formula, space group, system, theory, substitution energy [eV]
Mg2RuH4, Cmcm, "Sr atom occupying a Mg lattice site (Sr_Mg), 1 in 16", PET-MAD-S 1.6 (machine-learned potential), 0.23